1. initially bare Cu(100), after adsorbing 7.9 F per nm², 1.01 nm² cell: r²SCAN+rVV10 (remark: from a provisional projection) initial mean ICOHP of intact Cu–Cu backbonds, surface Cu later bonded to 1 added F -0.91 eV, post-modification mean ICOHP of surviving Cu-Cu back bonds at surface Cu bonded to 1 added F -0.79 eV